Calculated properties

| compound | space group | method | remark | result |
|---|---|---|---|---|
| BAs | P4$_{2}$/mnm, no. 136 | r²SCAN | - | electron effective mass 0.37 electron masses |
| SnSc$_{5}$Se$_{4}$ | I4/m, no. 87 | r²SCAN | - | volume 21.5 Å³ per atom |
| C$_{18}$H$_{10}$Cl$_{2}$O$_{2}$Se$_{2}$ | P2$_{1}$/c, no. 14 | r2SCAN+D4 | - | calculated smallest direct gap 1.281 eV |
| Ga$_{2}$NP | Pmma, no. 51 | SCAN | doubtful: the cells may differ in a second way, such as a distortion that only some of them made, so their differences needn't come from the stated change | calculated band gap 0.00 eV |